According to DD-RSH-CAM, Ge replacing C (Ge_C) in 4H-SiC (space group P6_3mc) (on the 2b site with 4 Si neighbours at a mean 1.88 Å) (remark: a charge may not be stable) has a q_max (stable charge states) of 2 e.

At the DD-RSH-CAM level, Si replacing Hf (Si_Hf) in monoclinic HfO2 (remark: the carriers may be the host's own; a charge may not be stable; a further charge may be stable) shows a q_max (stable charge states) of 4 e.

According to HSE, an interstitial Ag atom (Ag_i) in B-Ta2O5 (remark: a lower state may be missing; a charge may not be stable; the carriers may be the host's own; this method missed its lab check) has a q_max (stable charge states) of 5 e.

At the r2SCAN with HSE06 band edges level, Hf replacing Zn (Hf_Zn) in ordered Mg0.5Zn0.5O (space group Pmc2_1) (an ordered alloy) (remark: a further charge may be stable) shows a q_max (stable charge states) of 2 e and a lower limit of the stable charge states of 1 e.

According to HSE, an interstitial Mg atom (Mg_i) in zinc-blende Ge0.5Si0.5 (space group F-43m) (remark: a lower state may be missing; a further charge may be stable; this method missed its lab check) has a q_max (stable charge states) of 2 e and a lower limit of the stable charge states of 0.00 e.

According to HSE, C replacing Nb (C_Nb) in ferroelectric NbLiO3 (remark: a further charge may be stable; not checked against measurements) has a q_max (stable charge states) of 3 e and a lower limit of the stable charge states of -1 e.

According to DD-RSH-CAM, an interstitial Ni atom (Ni_i) in 2H-WS2 (space group P6_3/mmc) (remark: a lower state may be missing; a further charge may be stable; this method missed its lab check) has a q_max (stable charge states) of 1 e and a lower limit of the stable charge states of 0.00 e.

According to r2SCAN with HSE06 band edges, Cr replacing Hf (Cr_Hf) in ordered Hf0.5Zr0.5O2 (space group P-1) (an ordered alloy) (remark: a further charge may be stable; this method missed its lab check) has a q_max (stable charge states) of 2 e and a lower limit of the stable charge states of -2 e.

At the r2SCAN with HSE06 band edges level, K replacing Zr (K_Zr) in t-ZrO2 (remark: a further charge may be stable) shows a q_max (stable charge states) of -1 e and a lower limit of the stable charge states of -3 e.

According to dielectric-dependent range-separated hybrid r2SCAN, Sn-for-Si substitution in a freestanding monolayer of MoSi2N4 has an upper end of the range of stable charges of 0.00 e and a lower limit of the stable charge-state range of -2 e.

According to r2SCAN with HSE06 band edges, La replacing Li (La_Li) in LiNbO3-type TaLiO3 (remark: a further charge may be stable) has a q_max (stable charge states) of 2 e and a lower limit of the stable charge states of 1 e.

At the DD-RSH-CAM level, Zn replacing Cd (Zn_Cd) in hawleyite (CdS) (remark: a charge may not be stable; a further charge may be stable) shows a q_max (stable charge states) of 2 e and a lower limit of the stable charge states of 0.00 e.